## C12H18Br2N2O2 [P-1]
r2SCAN+rVV10 results
ΔE_f: -0.3 eV atom⁻¹

## Gd1 H1 I1 [R-3m]
r2SCAN+rVV10 results
ΔE_f: -1.2 eV atom⁻¹

## Ge1 Li2 Zn1 [F-43m]
r2SCAN results
ΔE_f: -0.4 eV atom⁻¹

## K3 O6 Ra2 U1 [C2/m]
r2SCAN+U results
ΔE_f: -2.6 eV atom⁻¹

## Au2 Mg1 Ti1 [Fm-3m]
r2SCAN results
ΔE_f: -0.5 eV atom⁻¹

## KLiY2O4 [Cmcm]
r2SCAN results
ΔE_f: -3.1 eV atom⁻¹

## Au2 Co1 Y8 [C2/m]
r2SCAN results
ΔE_f: -0.4 eV atom⁻¹

## La5Ru2Te2 [Cmce]
r2SCAN+rVV10 results
ΔE_f: -0.9 eV atom⁻¹

## Cd1 F6 K4 [R-3c]
r2SCAN results
ΔE_f: -2.8 eV atom⁻¹

## As1 Fr1 Sr1 [P4/nmm]
r2SCAN+rVV10 results
ΔE_f: -1.0 eV atom⁻¹

## Ag3 Ba1 Mg1 [P6_3/mmc]
r2SCAN results
ΔE_f: -0.2 eV atom⁻¹

## In1 Mg1 Ni1 Ru1 [F-43m]
r2SCAN results
ΔE_f: -0.1 eV atom⁻¹